DFT results

compound; system; method; remark; result
Ru(tmm) adsorbed on Ru(10-15); tmm: trimethylenemethane; rev-vdW-DF2; this method missed its lab check; formation energy (against Ru(s), CH4(g) and H2(g)) 2.38 eV
adsorbed CCHCO on Rh(211); -; RPBE//rev-vdW-DF2; the same calculation in rev-vdW-DF2 missed its lab check; formation energy (against CH4(g), H2O(g) and H2(g)) 4.33 eV
CHCCCHO adsorbed on Mo(110); -; optB88-vdW//rev-vdW-DF2; the same calculation in rev-vdW-DF2 missed its lab check; formation energy (against CH4(g), H2O(g) and H2(g)) 2.94 eV
cyclic adsorbate cyclo[CCCH2CH2CCHCH2CH] on an Ir(111) slab; -; optB88-vdW//rev-vdW-DF2; the same calculation in rev-vdW-DF2 missed its lab check; formation energy (against CH4(g) and H2(g)) 6.76 eV
F interstitial in low-density amorphous InGaZnO4 (5.24 g/cm³); fluoride site at q = -1, bond lengths F–Ga 2.18 Å, F–In 2.20 and 2.33 Å, Fermi level at the CBM, relative to ½F2; HSE06 (relaxed in HSE06); "a learned potential made the glass; not checked against measurements; one site in one model"; formation energy (charge -1) -2.74 eV